Si(100)-(2×1), with one H on each dimer atom, etch step (*Si)2(*SiH)SiCl + H2O(g) → (*Si)2SiCl(OH) + *SiH2 (H2O breaking the Si-Si dimer bond), 1.18 nm² cell by r2SCAN+rVV10 => out-of-plane dipole change per cell at the transition state (relative to the surface before reaction, positive outwards) 0.43 e Å, Hirshfeld atomic charge q(O) of the reacting atom at the TS -0.15 e, Hirshfeld atomic charge q(H) of the reacting atom at the TS 0.10 e, change in the slab's outward dipole per simulation cell from the unreacted surface to the products before desorption 0.16 e Å